Relaxed structures from a DFT study of Si on Ge's site next to Si on Ge's site in Ge (Fd-3m); at the measured lattice

They can include metastable forms, forms that only their symmetry keeps from distorting, and reference structures, such as a clean host or a free molecule. Many lattices were held, and may come from another functional. Learned potentials proposed many of the starting structures, and made any amorphous part.

A supercell with the defect (214 Ge and 2 Si atoms), relaxed in r2SCAN:
216
Lattice="-16.9712 0.0001 0 -0.0001 16.9732 0 0 0 -16.9735" pbc="T T T"
Ge -16.265 0.706 -16.266
Ge -10.609 0.705 -16.267
Ge -4.95 0.705 -16.267
Ge -13.437 3.536 -16.267
Ge -7.777 3.538 -16.267
Ge -2.122 3.536 -16.267
Ge -16.265 6.367 -16.266
Ge -10.608 6.366 -16.267
Ge -4.944 6.371 -16.267
Ge -13.438 9.194 -16.267
Ge -7.778 9.194 -16.266
Ge -2.098 9.226 -16.299
Ge -16.297 11.999 -16.298
Ge -10.608 12.022 -16.267
Ge -4.942 12.022 -16.273
Ge -13.442 14.845 -16.266
Ge -7.778 14.85 -16.267
Ge -2.122 14.841 -16.274
Ge -12.021 2.123 -14.854
Ge -6.363 2.122 -14.854
Ge -0.707 2.122 -14.854
Ge -14.85 4.953 -14.854
Ge -9.192 4.952 -14.854
Ge -3.534 4.953 -14.854
Ge -12.022 7.781 -14.854
Ge -6.362 7.781 -14.854
Ge -0.707 7.794 -14.866
Ge -14.863 10.61 -14.867
Ge -9.192 10.609 -14.854
Ge -3.527 10.609 -14.863
Ge -12.022 13.437 -14.854
Ge -6.358 13.437 -14.859
Ge -0.707 13.43 -14.862
Ge -14.85 16.266 -14.854
Ge -9.192 16.266 -14.854
Ge -3.535 16.26 -14.859
Ge -13.437 0.706 -13.438
Ge -7.779 0.706 -13.438
Ge -2.122 0.702 -13.441
Ge -16.265 3.536 -13.438
Ge -10.608 3.536 -13.438
Ge -4.949 3.536 -13.438
Ge -13.437 6.365 -13.437
Ge -7.779 6.365 -13.438
Ge -2.121 6.375 -13.447
Ge -16.265 9.194 -13.439
Ge -10.608 9.194 -13.438
Ge -4.944 9.194 -13.443
Ge -13.447 12.021 -13.447
Ge -7.775 12.022 -13.441
Ge -2.123 12.022 -13.439
Ge -16.265 14.845 -13.443
Ge -10.608 14.849 -13.438
Ge -4.95 14.85 -13.438
Ge -14.85 2.123 -12.024
Ge -9.192 2.123 -12.024
Ge -3.534 2.121 -12.026
Ge -12.021 4.952 -12.024
Ge -6.363 4.952 -12.024
Ge -0.707 4.957 -12.029
Ge -14.85 7.781 -12.025
Ge -9.192 7.781 -12.024
Ge -3.534 7.782 -12.025
Ge -12.026 10.61 -12.029
Ge -6.359 10.609 -12.028
Ge -0.707 10.609 -12.025
Ge -14.85 13.437 -12.025
Ge -9.19 13.436 -12.026
Ge -3.535 13.437 -12.024
Ge -12.021 16.266 -12.024
Ge -6.363 16.266 -12.024
Ge -0.707 16.262 -12.028
Ge -16.266 0.704 -10.609
Ge -10.608 0.706 -10.608
Ge -4.95 0.706 -10.608
Ge -13.437 3.536 -10.608
Ge -7.779 3.536 -10.608
Ge -2.121 3.537 -10.61
Ge -16.266 6.366 -10.608
Ge -10.608 6.365 -10.608
Ge -4.95 6.366 -10.608
Ge -13.437 9.194 -10.608
Ge -7.777 9.194 -10.61
Ge -2.122 9.194 -10.608
Ge -16.266 12.022 -10.608
Ge -10.61 12.021 -10.61
Ge -4.95 12.022 -10.608
Ge -13.437 14.849 -10.608
Ge -7.779 14.85 -10.608
Ge -2.122 14.85 -10.608
Ge -12.021 2.123 -9.194
Ge -6.363 2.123 -9.195
Ge -0.707 2.121 -9.193
Ge -14.85 4.952 -9.195
Ge -9.192 4.952 -9.195
Ge -3.534 4.954 -9.193
Ge -12.021 7.781 -9.194
Ge -6.363 7.782 -9.194
Ge -0.707 7.781 -9.194
Ge -14.85 10.609 -9.194
Ge -9.19 10.61 -9.193
Ge -3.534 10.609 -9.194
Ge -12.023 13.436 -9.193
Ge -6.363 13.437 -9.194
Ge -0.707 13.437 -9.194
Ge -14.85 16.266 -9.194
Ge -9.192 16.266 -9.195
Ge -3.534 16.266 -9.194
Ge -13.437 0.706 -7.778
Ge -7.779 0.706 -7.778
Ge -2.121 0.701 -7.773
Ge -16.266 3.537 -7.776
Ge -10.608 3.536 -7.778
Ge -4.95 3.536 -7.778
Ge -13.437 6.365 -7.778
Ge -7.779 6.365 -7.778
Ge -2.122 6.369 -7.774
Ge -16.265 9.194 -7.778
Ge -10.609 9.195 -7.777
Ge -4.95 9.194 -7.777
Ge -13.441 12.022 -7.774
Ge -7.773 12.021 -7.773
Ge -2.122 12.021 -7.777
Ge -16.266 14.85 -7.777
Ge -10.608 14.85 -7.778
Ge -4.95 14.85 -7.778
Ge -14.85 2.122 -6.365
Ge -9.192 2.123 -6.365
Ge -3.534 2.122 -6.365
Ge -12.021 4.952 -6.365
Ge -6.363 4.952 -6.365
Ge -0.706 4.956 -6.361
Ge -14.85 7.781 -6.365
Ge -9.192 7.782 -6.365
Ge -3.534 7.787 -6.359
Ge -12.025 10.609 -6.361
Ge -6.353 10.61 -6.355
Ge -0.706 10.609 -6.363
Ge -14.856 13.437 -6.359
Ge -9.191 13.437 -6.365
Ge -3.534 13.437 -6.363
Ge -12.021 16.266 -6.365
Ge -6.363 16.266 -6.365
Ge -0.707 16.256 -6.355
Ge -16.266 0.705 -4.949
Ge -10.608 0.706 -4.949
Ge -4.95 0.705 -4.949
Ge -13.437 3.536 -4.949
Ge -7.779 3.536 -4.949
Ge -2.122 3.536 -4.949
Ge -16.265 6.371 -4.943
Ge -10.608 6.366 -4.949
Ge -4.95 6.366 -4.949
Ge -13.442 9.193 -4.944
Ge -7.778 9.194 -4.949
Ge -2.122 9.201 -4.941
Ge -16.273 12.022 -4.94
Ge -10.608 12.022 -4.949
Ge -4.937 12.021 -4.936
Ge -13.438 14.85 -4.949
Ge -7.778 14.85 -4.949
Ge -2.121 14.837 -4.936
Ge -12.023 2.121 -3.536
Ge -6.363 2.122 -3.536
Ge -0.707 2.122 -3.536
Ge -14.85 4.953 -3.536
Ge -9.19 4.954 -3.536
Ge -3.534 4.952 -3.536
Ge -12.022 7.782 -3.536
Ge -6.358 7.787 -3.536
Ge -0.707 7.79 -3.529
Ge -14.858 10.608 -3.529
Ge -9.191 10.609 -3.536
Ge -3.503 10.632 -3.505
Ge -12.021 13.437 -3.536
Ge -6.361 13.437 -3.536
Ge -0.731 13.405 -3.504
Ge -14.855 16.26 -3.536
Ge -9.191 16.266 -3.536
Ge -3.535 16.264 -3.536
Ge -13.441 0.702 -2.121
Ge -7.773 0.701 -2.12
Ge -2.122 0.705 -2.121
Ge -16.266 3.536 -2.121
Ge -10.61 3.537 -2.12
Ge -4.95 3.536 -2.121
Ge -13.446 6.375 -2.12
Ge -7.775 6.369 -2.121
Ge -2.123 6.367 -2.121
Ge -16.297 9.225 -2.098
Ge -10.608 9.194 -2.121
Ge -4.942 9.201 -2.122
Ge -13.439 12.022 -2.121
Ge -7.778 12.021 -2.12
Si -2.1 11.998 -2.097
Ge -16.273 14.841 -2.121
Ge -10.608 14.85 -2.121
Ge -4.937 14.837 -2.12
Ge -14.85 2.122 -0.708
Ge -9.19 2.121 -0.709
Ge -3.534 2.122 -0.708
Ge -12.026 4.958 -0.709
Ge -6.359 4.956 -0.708
Ge -0.707 4.953 -0.708
Ge -14.863 7.794 -0.709
Ge -9.192 7.782 -0.708
Ge -3.527 7.79 -0.708
Ge -12.022 10.609 -0.709
Ge -6.361 10.609 -0.708
Si -0.729 10.633 -0.732
Ge -14.858 13.43 -0.708
Ge -9.192 13.437 -0.708
Ge -3.503 13.406 -0.731
Ge -12.025 16.262 -0.708
Ge -6.353 16.256 -0.709
Ge -0.706 16.265 -0.708
